Calculated properties

CN-covered Al/Ru-terminated RuAl(110) (1.01 nm² cell) was studied in rev-vdW-DF2 (remark: not checked against measurements; lies above a mixture of thinner and denser layers in rev-vdW-DF2), where its integral formation energy per adsorbate at 8.9 nm⁻² coverage, vs. CH4(g), NH3(g) and H2(g) equals 2.23 eV.
Within PBEsol ΔSCF on r²SCAN geometries, the In_Hf-V_O complex in m-HfO2 (charge -3, on the O site with 3 Hf at 2.04 to 2.14 Å, atom: Hf with 6 O at 2.12 to 2.26 Å, 2.0 Å from the defect) (remark: such values missed their lab check, which had only other elements; the frozen core may make Hf's shifts 10 to 20% too large) is found to have a Hf 4f BE shift vs. pristine crystal of -1.84 eV.
Within r2SCAN, the 13 non-hydroxyl O atoms (those within 4 Å of the defect) at interstitial H (charge -1; as a hydroxyl; nearest metals Ga at 2.5 Å, Ga at 2.6 Å, In at 2.8 Å, Ga at 2.8 Å and Ga at 3.6 Å) in amorphous oxide with a metal composition of In:Ga:Zn = 1:4:1 (remark: not checked against measurements; a learned potential made the glass; metals trap two of the electrons, and in HSE06 such forms are almost never as stable as charge +1; without the cell's charged background, about 0.2 eV higher per unit of positive charge) is found to have an average initial-state O 1s core-level binding energy shift relative to the same atoms in the defect-free structure of -0.13 eV.
the gas-phase reaction MoCp2 + Si(OH)(OSiH3)3 → MoH(OSi(OSiH3)3)Cp2 (second reactant: a molecular model of a lone silanol; surface modeled: silica) was studied in transition-state theory with Eckart tunneling on ωB97M-V//ωB97X-D3(BJ) (remark: not checked against measurements; needs a change of spin, so may be far slower; another path, which needs no crossing of spins, may set the rate), where its decadic logarithm of the infinite-pressure rate coefficient in cm³ s⁻¹ molecule⁻¹ for the singlet route at 100 °C equals -21.1, its decadic logarithm of the infinite-pressure rate coefficient in cm³ s⁻¹ molecule⁻¹ for the singlet route at 200 °C equals -20.4, its decadic logarithm of the infinite-pressure rate coefficient in cm³ s⁻¹ molecule⁻¹ for the singlet route at 300 °C equals -19.9 and its decadic logarithm of the infinite-pressure rate coefficient in cm³ s⁻¹ molecule⁻¹ for the singlet route at 400 °C equals -19.5.
Pt(CH3)2(cod)(g) + AlH(CH3)2(g) → PtH(CH3)(cod)(g) + Al(CH3)3(g) (cod: 1,5-cyclooctadiene) was studied in collision theory for hard spheres 5 Å across (remark: not checked against measurements; no saddle was found, and the real rate may be far lower; one step's saddle wasn't found in DFT), where its log10 of an upper limit on the rate constant (cm³ molecule⁻¹ s⁻¹) at 100 °C in the high-pressure limit equals -9.5, its log10 of an upper limit on the rate constant (cm³ molecule⁻¹ s⁻¹) at 200 °C in the high-pressure limit equals -9.5, its log10 of an upper limit on the rate constant (cm³ molecule⁻¹ s⁻¹) at 300 °C in the high-pressure limit equals -9.4 and its log10 of an upper limit on the rate constant (cm³ molecule⁻¹ s⁻¹) at 400 °C in the high-pressure limit equals -9.4.
Within r2SCAN, a Zn atom (bonded to 4 O; 3.40 Å from the defect) at an O vacancy with one H 3.4 Å away (charge -1; as H on metal; the missing O was bonded to 1 Ga and 3 Zn; the metals nearest to the vacant site are Zn at 1.5 Å, Ga at 1.6 Å, Zn at 2.8 Å, Zn at 3.3 Å and Zn at 3.4 Å) in amorphous oxide with a metal composition of In:Ga:Zn = 1:1:2 (remark: such values missed their lab check; a learned potential made the glass; metals trap two of the electrons, and in HSE06 such forms are almost never as stable as charge +1) is found to have a C_Q (e²qQ/h) of ⁶⁷Zn of 34.4 MHz and a η (EFG) of 0.59.
Within HSE06, Ba_Zr in monoclinic ZrO2 (space group P21/c, no. 14) (charge -1, spin 1/2, about C1 symmetry, nucleus: O with 3 Zr at 2.06 to 2.14 Å, 2.7 Å from the atom with the most spin) (remark: this charge is never the stable one) is found to have a ¹⁷O isotropic hyperfine coupling constant of -4.95 MHz, an anisotropic part b of the ¹⁷O hyperfine interaction (A∥ = a_iso + 2b) of -3.61 MHz, an e²qQ/h for ¹⁷O of -0.62 MHz, a quadrupole asymmetry parameter of 0.47, an integrated spin magnetization in the atom's Voronoi volume of 0.020 electrons and a site-projected net spin of s character (PAW sphere) of 0.001 electrons.
One Ar atom in non-crystalline TiSi2O6 (at one cell's bottleneck, in a ring of 2 Ti, 4 Si and 6 O atoms, centred 2.19 Å from the nearest atom of the undisturbed glass, closest contact Ar to O 2.67 Å) was studied in r²SCAN+rVV10 (remark: a learned potential made the glass; bonds of the glass change), where its hop length equals 6.9 Å, its largest net atomic displacement in the glass network on barrier crossing equals 0.1 Å, its migration energy Em for that individual jump from its shallower side, computed with coarser settings equals 1.35 eV and its ETS − E(deeper site) for that single hop at coarser settings equals 1.37 eV.
Within r²SCAN on PBEsol geometries, random substitution of aluminum by silicon in AlRh (space group Pm-3m, no. 221) (2.8 per 100 lattice sites, or 6% of the Al sites) is found to have a g(EF), electronic density of states per atom at the Fermi level of 0.29 states/(eV atom).
a single Sn adatom at a type-A step edge (square microfacet) of Ru(0001) was studied in transition-state theory on RPBE with PBEsol's prefactor (remark: the same calculation in r2SCAN+rVV10 missed its lab check on barriers), where its terrace diffusion hop rate per path at 25 °C equals 1.5e+10 s⁻¹ and its terrace diffusion hop rate per path at 100 °C equals 3.8e+10 s⁻¹.
initially bare rutile GeO2(110), after replacing 8.4 O per nm² by S (1.07 nm² cell) was studied in r²SCAN+rVV10 (remark: a rebuilt layer, which a real surface needn't reach; sensitive to the slab's thickness), where its surface-modification-induced change in vacuum level relative to the electrostatic potential at the slab center equals 0.08 eV.
Within PBE0-D3(BJ)//ωB97X-D3(BJ), the reactant complex of the gas-phase reaction Ru(acac)2(CO)2 + C6H5OH → Ru(OC6H5)(acac)(CO)2 + Hacac (singlet; second reactant: a molecular model of a phenolic hydroxyl; surface modeled: an oxidised carbon mask, or a resist; Hacac: acetylacetone (enol), acac: acetylacetonate) (remark: not checked against measurements) is found to have an enthalpy minus the summed enthalpies of the isolated reactants, all at 298 K of -47.7 kJ mol⁻¹.
Within r2SCAN, Fe in solid solution in Zr (space group P63/mmc, no. 194) (remark: this method missed its lab check on differences between solutes) is found to have an activation energy for vacancy-mediated diffusion at equilibrium, referenced to the most stable site of 3.12 eV.
Within ωB97M-V//ωB97X-D3(BJ), the gas-phase reaction Hf(N(CH3)2)3Cp + Si(NH2)4 → Hf(N(CH3)2)3(NH2) + Si(NH2)3(cyclo[CHCHCHCHCH]) (second reactant: a molecular model of an amino group; surface modeled: silicon nitride) (remark: not checked against measurements) is found to have a molar reaction enthalpy ΔrH at T = 298 K of 136.4 kJ mol⁻¹, a reaction Gibbs free energy (T = 100 °C, p = 1 bar) of 111.9 kJ mol⁻¹, a reaction Gibbs free energy (T = 200 °C, p = 1 bar) of 106.1 kJ mol⁻¹, a reaction Gibbs free energy (T = 300 °C, p = 1 bar) of 100.3 kJ mol⁻¹ and a reaction Gibbs free energy (T = 400 °C, p = 1 bar) of 94.6 kJ mol⁻¹.
HF-induced splitting of Si(OH)3-NHSi(CH3)3 (SiCN model cluster) at its Si–N bond with H3O⁺ as co-reactant under aqueous conditions (3 further explicit waters, etchant at 1 mol/L, its parts already together, associative path) was studied in LC-ωPBE-D3(BJ)/SMD//B3LYP-D4 (remark: this method missed its lab check; the change with temperature is unreliable; ωB97M-V's Si-N barriers are far below those from measured etch rates), where its base-10 logarithm of the per-bond Eyring rate in s⁻¹ at 80 °C and a pre-associated etchant concentration of 1 mol L⁻¹ equals 6.9.
subsurface interstitial H under the Al-terminated NiAl(100) surface (1.5 H atoms/nm², most stable site 2.15 to 4.3 Å deep) was studied in rev-vdW-DF2, where its vertical offset of H above the highest atoms of the clean substrate equals -2.75 Å, its closest hydrogen–nickel contact distance equals 1.61 Å and its H Bader charge equals -0.62 e.